Simulation summary

slab model of the monoclinic Hf0.5Zr0.5O2 (-111) surface (P21/c, free-standing, 6 cation layers), Hf and Zr in alternate planes, 2×1 cell, bare, doped with 2 La for Hf and 1 O vacancy per 88 Å² cell, dopants in the second cation layer by one-shot HSE06 on r²SCAN+rVV10 orbitals and geometries (remark: not checked against measurements; the k-mesh can miss a band edge) -> IP (surface near the dopants) 7.40 eV, far-side ionization potential (IP) 7.57 eV, surface electron affinity on the side of the slab closer to the dopants 2.64 eV, E_vac − E_CBM at the far surface 2.81 eV, calculated band-gap energy (counting any surface states) 4.76 eV